DFT results

HSE06 on r2SCAN geometries gives an O atom (bonded to 2 In and 1 Ga; 3.14 Å from the defect) at interstitial H (charge -1; as a hydroxyl; nearest metals Zn at 2.4 Å, In at 2.6 Å, In at 3.0 Å, Ga at 3.2 Å and Ga at 3.2 Å) in low-density amorphous InGaZnO4 (5.24 g/cm³) (remark: such values missed their lab check; a learned potential made the glass; metals trap two of the electrons, and in HSE06 such forms are almost never as stable as charge +1; includes a lasting rearrangement of the glass) a ¹⁷O NMR quadrupolar coupling parameter C_Q of 4.87 MHz.
LAK on r2SCAN geometries predicts that an O atom (bonded to 1 In, 1 Ga and 1 Zn; 2.66 Å from the defect) at interstitial H (charge -1; as H on metal; nearest metals Zn at 1.7 Å, Zn at 1.7 Å, Ga at 2.5 Å, Zn at 3.0 Å and Ga at 3.2 Å) in amorphous indium gallium zinc oxide with an atomic ratio of In:Ga:Zn = 1:1:2 (remark: such values missed their lab check; a learned potential made the glass; usually not the lowest form at this charge) has a ¹⁷O NMR quadrupolar coupling parameter C_Q of 4.84 MHz.
LAK on r2SCAN geometries gives an O atom (bonded to 1 In and 2 Zn at 1.97 to 2.11 Å) in amorphous indium gallium zinc oxide with an atomic ratio of In:Ga:Zn = 1:3:6 (defect-free, quenched sample 3) (remark: such values missed their lab check; a learned potential made the glass) a ¹⁷O NMR quadrupolar coupling parameter C_Q of 4.21 MHz.
LAK on r2SCAN geometries predicts that an O atom (bonded to 4 In; 3.46 Å from the defect) at interstitial H (charge -1; as a hydroxyl; nearest metals Ga at 2.4 Å, In at 2.6 Å, In at 2.7 Å, In at 2.8 Å and In at 3.2 Å) in amorphous indium gallium zinc oxide with an atomic ratio of In:Ga:Zn = 4:1:1 (remark: such values missed their lab check; a learned potential made the glass; metals trap two of the electrons, and in HSE06 such forms are almost never as stable as charge +1; includes a lasting rearrangement of the glass) has a ¹⁷O NMR quadrupolar coupling parameter C_Q of -1.13 MHz.
LAK on r2SCAN geometries gives an O atom (bonded to 3 Ga at 1.83 to 2.03 Å) in amorphous indium gallium zinc oxide with an atomic ratio of In:Ga:Zn = 1:2:1 (defect-free, quenched sample 2) (remark: such values missed their lab check; a learned potential made the glass) a ¹⁷O NMR quadrupolar coupling parameter C_Q of 4.84 MHz.
DFT (r2SCAN) gives an O atom (bonded to 3 In at 2.05 to 2.13 Å) in amorphous indium gallium zinc oxide with an atomic ratio of In:Ga:Zn = 2:1:1 (defect-free, quenched sample 6) (remark: such values missed their lab check; a learned potential made the glass) a ¹⁷O NMR quadrupolar coupling parameter C_Q of 4.54 MHz and a η (EFG) of 0.22.
HSE06 on r2SCAN geometries gives an O atom (of a hydroxyl; neighbours Ga at 1.96 Å (which has 5 O), In at 2.09 Å (6 O); H at 1.008 Å; 1.01 Å from the defect) at interstitial H (charge +1; as a hydroxyl; nearest metals Ga at 2.5 Å, Ga at 2.7 Å, In at 2.7 Å, In at 2.7 Å and Ga at 2.8 Å) in amorphous In-Ga-O with In:Ga = 1:1 (remark: such values missed their lab check; a learned potential made the glass; the sign means little, as η is near 1) a ¹⁷O NMR quadrupolar coupling parameter C_Q of -4.66 MHz and a η (EFG) of 0.98.
HSE06 on r2SCAN geometries predicts that an O atom (bonded to 2 In and 1 Ga at 1.82 to 2.18 Å) in amorphous indium gallium zinc oxide with an atomic ratio of In:Ga:Zn = 3:1:1 (defect-free, quenched sample 3) (remark: such values missed their lab check; a learned potential made the glass) has a ¹⁷O NMR quadrupolar coupling parameter C_Q of 3.75 MHz.
DFT (r2SCAN) predicts that an O atom (bonded to 4 Zn; 3.64 Å from the defect) at interstitial H (charge -1; as a hydroxyl; nearest metals Zn at 2.4 Å, Zn at 2.5 Å, Zn at 2.5 Å, Zn at 2.5 Å and Zn at 2.6 Å) in amorphous In-Zn-O with In:Zn = 1:5 (remark: such values missed their lab check; a learned potential made the glass; it may ionize in a larger cell; metals trap two of the electrons, and in HSE06 such forms are almost never as stable as charge +1) has a ¹⁷O NMR quadrupolar coupling parameter C_Q of 1.51 MHz and a η (EFG) of 0.17.
DFT (r2SCAN) gives an O atom (bonded to 1 In and 3 Zn; 2.94 Å from the defect) at interstitial H (charge -1; as a hydroxyl; nearest metals Zn at 2.3 Å, Zn at 2.5 Å, Zn at 2.7 Å, In at 2.7 Å and In at 2.8 Å) in amorphous indium gallium zinc oxide with an atomic ratio of In:Ga:Zn = 4:2:3 (remark: such values missed their lab check; a learned potential made the glass; it may ionize in a larger cell; metals trap two of the electrons, and in HSE06 such forms are almost never as stable as charge +1) a ¹⁷O NMR quadrupolar coupling parameter C_Q of -3.26 MHz and a η (EFG) of 0.18.
HSE06 on r2SCAN geometries gives an O atom (bonded to 4 In at 2.10 to 2.45 Å) in amorphous In-Ga oxide (In:Ga = 3:1) (defect-free, quenched sample 4) (remark: such values missed their lab check; a learned potential made the glass) a ¹⁷O NMR quadrupolar coupling parameter C_Q of 4.80 MHz.
LAK on r2SCAN geometries predicts that an O atom (bonded to 1 In and 2 Ga; 2.90 Å from the defect) at an O vacancy holding one H (charge +1; as H on metal; the missing O was bonded to 2 In, 1 Ga and 1 Zn; nearest metals Ga at 2.0 Å, In at 2.3 Å, In at 2.5 Å, Zn at 2.5 Å and In at 3.4 Å) in amorphous indium gallium zinc oxide with an atomic ratio of In:Ga:Zn = 5:1:3 (remark: such values missed their lab check; a learned potential made the glass) has a ¹⁷O NMR quadrupolar coupling parameter C_Q of 5.13 MHz.
LAK on r2SCAN geometries gives an O atom (bonded to 2 In and 1 Zn; to 3 In and 1 Zn without the defect; 3.82 Å from the defect) at interstitial H (charge +1; as a hydroxyl; nearest metals Zn at 2.5 Å, In at 2.7 Å, In at 2.7 Å, In at 2.7 Å and Zn at 2.9 Å) in amorphous In-Ga-Zn oxide (In:Ga:Zn = 2:1:3) (remark: such values missed their lab check; a learned potential made the glass; includes a lasting rearrangement of the glass) a ¹⁷O NMR quadrupolar coupling parameter C_Q of -4.73 MHz.
DFT (r2SCAN) gives an O atom (bonded to 4 Ga; 2.58 Å from the defect) at interstitial H (charge -1; as H on metal; nearest metals Ga at 1.5 Å, Ga at 1.9 Å, Ga at 2.9 Å, Ga at 3.2 Å and Ga at 3.3 Å) in amorphous Ga2O3 (remark: such values missed their lab check; a learned potential made the glass; usually not the lowest form at this charge) a ¹⁷O NMR quadrupolar coupling parameter C_Q of -2.30 MHz and a η (EFG) of 0.57.